Computed values

[rev-vdW-DF2//PBE0-D3(BJ)] the gas-phase reaction Al(dmap)Cl2 → Al(CH3N(CH2)CH3)Cl2 + CH3CHO, dmap: 1-dimethylamino-2-propoxide (remark: not checked against measurements): heat of reaction, ΔH, at 298 K = 255.2 kJ/mol
[transition-state theory on ωB97M-V//r²SCAN+rVV10] amorphous Si3N4 with 4.3 NH2 and 4.3 NH per nm², reaction N-H* + SiH2I2 → N-SiH2I* + HI, 1.16 nm² cell, gas at 10 Pa (remark: r2SCAN+rVV10 missed its lab check on sticking probabilities; its edge-sharing tetrahedra may be unusually reactive; one patch of a glass that a learned potential made; the adsorbed molecule has a nearly broken bond; the slab has a lower form): Arrhenius Ea of the reaction from the adsorbed state at 250 °C = 0.51 eV, log k (base 10, k in s⁻¹) for the surface reaction from the adsorbed state at 250 °C = 6.8
[HSE06] monoclinic HfO2 (P21/c), interstitial H next to interstitial N, in its lowest form at each charge (remark: not checked against measurements): minimum principal component of the elastic dipole tensor, charge state +2, Fermi level at the valence band maximum (positive for expansion) = 5.1 eV, intermediate principal double-force moment of the defect (elastic dipole, positive = expansive), charge +2, Fermi level at the top of the valence band = 7.3 eV, highest principal component of the elastic dipole tensor, P_max (charge state +2, Fermi level at the valence band maximum, positive for expansion of the host) = 12.4 eV
[transition-state theory on RPBE//r²SCAN+rVV10] bromine-passivated Ge(100)-2×1 surface with one bromine atom on each dimer atom, etch step (*Ge)2(*GeBr)GeBr + HBr(g) → (*Ge)2GeBr2 + *GeHBr (HBr breaking the Ge-Ge dimer bond), in-plane cell area of 1.28 nm² (remark: r2SCAN+rVV10 missed its lab check on barriers): decadic logarithm of the barrier-crossing frequency per vacant site in s⁻¹ from the gas at 1 Torr and 25 °C = -36.6, decadic logarithm of the barrier-crossing frequency per vacant site in s⁻¹ from the gas at 1 Torr and 250 °C = -19.7, decadic logarithm of the barrier-crossing frequency per vacant site in s⁻¹ from the gas at 1 Torr and 600 °C = -10.5
[HSE06//r²SCAN+rVV10] hydroxylated monoclinic ZrO2(-111), with 4.5 bridging OH per nm², after replacing 1.5 OH per nm² by Cl, reaction OH(surface) + HCl(g) → Cl(surface) + H2O(g), 1.33 nm² cell (remark: not checked against measurements): average reaction energy from zero to this coverage = -0.63 eV, coverage-averaged reaction energy, 0.8 nm⁻² → this coverage = -0.61 eV
[BEEF-vdW on rev-vdW-DF2 geometries] pristine α-Al2O3(0001), ordered monolayer of the amine C10H6F17N (R-NH2 → RNH2*, R = 1H,1H,2H,2H-perfluorodecyl) (remark: this kind of calculation missed its lab check): SAM packing density with the lowest energy per adsorbate (2.04 vs 2.56 vs 3.41) = 2.04 molecules/nm²
[transition-state theory on optB88-vdW//r²SCAN+rVV10 (no better than guessing on published processes)] clean (110) surface of tungsten in comparison with amorphous HfO2 bearing 6.7 OH per square nanometer, initial uptake of tetrakis(dimethylamido)hafnium after the inhibitor thiophene (100 Pa; a full layer wherever it stays), precursor gas at 10 Pa (remark: r2SCAN+rVV10 missed its lab check on sticking probabilities; first steps on ideal surfaces, not a film's selectivity; one patch of a glass that a learned potential made; this approach missed its lab check on selectivity; uptake on W(110) is rough): log10 of the relative uptake rate on W(110) versus HfO2 at 150 °C = -9.1, log10 of the relative uptake rate on W(110) versus HfO2 at 250 °C = -9.4, log10 of the relative uptake rate on W(110) versus HfO2 at 350 °C = -9.6
[r²SCAN+rVV10] Ni substitutional at the S site of freestanding single-layer 2H-MoS2 (remark: a lower bound, as the guest's own compounds aren't counted; not checked against measurements): formation energy in charge state 0, Mo-rich conditions, with Ni in equilibrium with fcc Ni = 2.24 eV, formation energy in charge state 0, S-rich conditions, with Ni in equilibrium with fcc Ni = 3.62 eV
[r²SCAN on r²SCAN+rVV10 geometries] a-SiCN:H with 39 at.% H (modeled as Si36N22C28H54), reaction Si-N + CH3OH → Si-OCH3 + H-N of one molecule with one Si-N bond, for one typical Si–N bond of length 1.77 Å, Si bound to 1 N and 3 C, departing N bound to 3 Si, Si–N–Si angles of 113° and 119° to this bond (remark: the same calculation in r2SCAN+rVV10 missed its lab check on reaction energies; the glass is a bond-switching model): reaction energy relative to the gas-phase molecule and the pristine glass (negative = exothermic) = 0.77 eV
[r²SCAN + a Boltzmann size-effect model] IrAl3 (P6_3/mmc), Fuchs–Sondheimer p = 0, no grain-boundary scattering, averaged over orientations (remark: not checked against measurements; its bulk resistivity comes from a calculation that missed its lab check; the lattice has imaginary phonons at 295 K in one or more functionals): thin-film resistivity at 295 K and 5 nm thickness = 64.4 uOhm cm, thin-film resistivity at 295 K and 10 nm thickness = 47.5 uOhm cm, thin-film resistivity at 295 K and 20 nm thickness = 37.4 uOhm cm, thin-film resistivity at 295 K and 50 nm thickness = 30.6 uOhm cm
[r²SCAN-D4//ωB97X-D3(BJ)] gas-phase dissociative ionization e⁻ + Rh(thd)(CO) → Rh(CO)⁺ + thd + 2 e⁻, thd: 2,2,6,6-tetramethyl-3,5-heptanedionato (remark: not checked against measurements): thermodynamic threshold energy at 0 K = 11.72 eV
[LAK ΔSCF on r²SCAN geometries] InGaZnO4 in the amorphous phase, O atom (neighbours Ga at 1.83 Å (which has 4 O), Zn at 1.95 Å (4 O), In at 2.06 Å (5 O); 2.53 Å from the defect) at an O vacancy (charge 0; the missing O was bonded to 1 In and 2 Zn; nearest metals Zn at 1.9 Å, In at 1.9 Å, Zn at 2.3 Å, Ga at 2.8 Å and Ga at 3.0 Å) (remark: not checked against measurements; a learned potential made the glass): EB(O 1s) − ⟨EB(O 1s, defect-free film)⟩ = 0.16 eV
[PBE0-D3(BJ)//ωB97X-D3(BJ)] gas-phase dissociative electron attachment e⁻ + Ir(EtCp)(C2H4) → Ir(C2H4)⁻ + EtCp (remark: not checked against measurements; a ground state's spin is unsure): thermodynamic threshold energy at 0 K = 3.33 eV
[transition-state theory with Eckart tunneling on PBE0-D3(BJ)//ωB97X-D3(BJ)] homogeneous gas reaction in which SiH(CH3)3 and Zn(C2H5)2 swap ligands to yield SiH(CH2CH3)(CH3)2 and Zn(C2H5)(CH3) (remark: not checked against measurements): log10 of the bimolecular rate constant in cm³/(molecule·s) at 100 °C (high-pressure limit) = -40.9, log10 of the bimolecular rate constant in cm³/(molecule·s) at 200 °C (high-pressure limit) = -35.5, log10 of the bimolecular rate constant in cm³/(molecule·s) at 300 °C (high-pressure limit) = -32.0, log10 of the bimolecular rate constant in cm³/(molecule·s) at 400 °C (high-pressure limit) = -29.5
[HSE06] hexagonal La2O3 (P-3m1), Zr on La's site, net spin 1 μB at charge 0 and 0 μB at charge -1 (remark: the host also self-traps holes; such values missed their lab check): emission FWHM at 0 K for hole capture in charge state -1 = 0.44 eV
[r²SCAN + T-matrix and Boltzmann transport] wurtzite gallium mononitride (P6_3mc), substitutional As on the Ga site, direction-averaged, defect charge +2, carrier-phonon scattering not included (remark: this method missed its lab check on dopants that give free carriers; the defect's scattering is probably a little low): defect concentration for a 10% reduction in lattice thermal conductivity at 300 K = 2.3e+19 per cm³, defect concentration for a 50% reduction in lattice thermal conductivity at 300 K = 5.4e+20 per cm³
[r²SCAN+rVV10] a single W adatom at a B step (with a triangular microfacet) of Rh(111) (remark: this method missed its lab check on metal adatoms; the adatom is metastable, as it's lower once it enters or rearranges the surface; the slab's magnetism may be an artefact): adatom binding energy at the foot of the step, relative to the free atom (negative if bound) = -7.555 eV
[rev-vdW-DF2] surface reaction Ta(NH3)Br3(a) → Ta(NH3)Br2(a) + Br(a) on the N termination of ε-TaN(10-11) (remark: this method puts whole depositions too far uphill): energy of reaction with all species adsorbed separately = -0.48 eV
[HSE06] H_i in a-In-Ga-Zn-O (In:Ga:Zn = 1:2:1), 171-atom supercell, sample 3, EF at the CBM, referenced to ½H2 (remark: a learned potential made the glass; not checked against measurements): formation energy of the energetically most favourable site, charge +1 = -0.80 eV, formation energy at the most stable site in charge state -1 (hydride only at charge -1) = 0.69 eV
[r²SCAN+rVV10] wurtzite AlN:Y with 16.7% cation substitution and Y columns running along the c axis, σ = 0, Al40Y8N48 supercell (remark: not checked against measurements): a lattice parameter = 3.225 angstrom, c-axis lattice parameter = 5.060 angstrom
[r²SCAN+rVV10] (Ca, Ti)-codoped w-AlN with Ca on 8.33% and Ti on 8.33% of cation sites, (0001) film, in-plane biaxial strain 0%, a single quasi-random Al40Ca4Ti4N48 configuration: mean Z* of Al normal to the c axis = 2.59 e, average Born effective charge of Al, ∥ c = 2.73 e, mean Z* of Ca normal to the c axis = 2.17 e, average Born effective charge of Ca, ∥ c = 2.38 e, mean Z* of Ti normal to the c axis = 3.46 e, average Born effective charge of Ti, ∥ c = 3.89 e
[PBE0-D3(BJ)] gas-phase reaction [InCl2(NEtMe)]2 → 2 InCl2(NEtMe) (remark: not checked against measurements): dissociation enthalpy at 298 K = 242.4 kJ/mol, ΔS(298 K, 1 bar) for the reaction = 225 J/(mol K)
[r²SCAN+rVV10//rev-vdW-DF2] CH3/Pt(111), A = 1.29 nm²: mean adsorption energy per adsorbate at 10.1 per nm² (negative values mean binding) = -1.84 eV, mean adsorption energy per adsorbate at 10.9 per nm² (negative values mean binding) = -1.69 eV
[r²SCAN+SOC + Boltzmann transport] SrNi3Ge2 (P63/mmc) (remark: the same calculation in r2SCAN missed its lab check): a-axis phonon-limited resistivity at 373 K = 11.1 uOhm cm, c-axis phonon-limited resistivity at 373 K = 289 uOhm cm, orientationally averaged phonon-limited resistivity at 373 K = 16.3 uOhm cm